When VZr<sub>3</sub>Hf<sub>2</sub>N<sub>6</sub> (C2) (+3% axial strain along [010] at fixed cross-section) is calculated with r2SCAN+SOC, the density of states N(E) averaged over approximately E<sub>F</sub> ± 0.4 eV is 0.359 states/eV per atom.
When LiNa<sub>5</sub>Se<sub>6</sub> (P-62m) (-0.8% axial strain in the [001] direction) is calculated with PBEsol, the density of states N(E) averaged over approximately E<sub>F</sub> ± 0.4 eV is 0.288 states/eV per atom, the ΔE vs. the undeformed cell is 0.203 meV atom⁻¹ and the tension-positive uniaxial stress is -0.292 GPa.
Experiment gives Fe5Si3 (P63/mcm) an ordered moment of 1.05 μB (D8_8 (Mn5Si3 type), for Fe, 0 K, 4d site). We ran PW91 on xifengite (Fe<sub>5</sub>Si<sub>3</sub>) and found that its density of states N(E) averaged over approximately E<sub>F</sub> ± 0.4 eV is 0.916 states/eV per atom, its spin polarization around the Fermi energy is -37.23 % and its highest spin moment of any atom is 1.715 Bohr magnetons.
We ran PBEsol on Ga<sub>6</sub>SbBi<sub>5</sub> (Cm) (-3% axial strain in the [010] direction) (remark: doubtful) and found that its density of states N(E) averaged over approximately E<sub>F</sub> ± 0.4 eV is 0.096 states/eV per atom and its ΔE vs. the undeformed cell is 5.647 meV atom⁻¹.
When Cr<sub>4</sub>Nb<sub>4</sub>CN<sub>3</sub> (Amm2) is calculated with PBEsol, the density of states N(E) averaged over approximately E<sub>F</sub> ± 0.4 eV is 0.419 states/eV per atom.
When Ta<sub>5</sub>ZrC<sub>6</sub> (P-3m1) is calculated with PBEsol, the density of states N(E) averaged over approximately E<sub>F</sub> ± 0.4 eV is 0.296 states/eV per atom.
When TaNb<sub>2</sub>N<sub>3</sub> (P-6m2) (using the Nb<sub>2</sub>VN<sub>3</sub> cell parameters) is calculated with revTPSS, the density of states N(E) averaged over approximately E<sub>F</sub> ± 0.4 eV is 0.124 states/eV per atom.
When GeSi7C7Sn (P3m1) (+0.5% uniaxial strain along [0001]) is calculated with LDA, the density of states N(E) averaged over approximately E<sub>F</sub> ± 0.4 eV is 0.143 states/eV per atom, the ΔE vs. the undeformed cell is 0.380 meV atom⁻¹ and the tension-positive uniaxial stress is 2.145 GPa.
When β-Ag<sub>2</sub>Te ((001) plane strained biaxially by -0.75%) is calculated with r2SCAN, the density of states N(E) averaged over approximately E<sub>F</sub> ± 0.4 eV is 0.128 states/eV per atom, the ΔE vs. the undeformed cell is 0.646 meV atom⁻¹ and the average in-plane normal stress (+ tensile, − compressive) is -0.599 GPa.
We ran LAK on ordered TiS<sub>1.75</sub>Se<sub>0.25</sub> (P3m1) and found that its density of states N(E) averaged over approximately E<sub>F</sub> ± 0.4 eV is 0.245 states/eV per atom.
We ran PBEsol on ordered Sn<sub>0.25</sub>Ge<sub>1.75</sub>C (Cm) and found that its density of states N(E) averaged over approximately E<sub>F</sub> ± 0.4 eV is 0.143 states/eV per atom.
We ran r2SCAN on Al<sub>8</sub>Cu<sub>3</sub>Pt<sub>2</sub>Co<sub>3</sub> (Pmm2) ((001) plane strained biaxially by +1.2%) and found that its density of states N(E) averaged over approximately E<sub>F</sub> ± 0.4 eV is 0.289 states/eV per atom, its spin polarization around the Fermi energy is -0.48 % and its highest spin moment of any atom is 0.929 Bohr magnetons.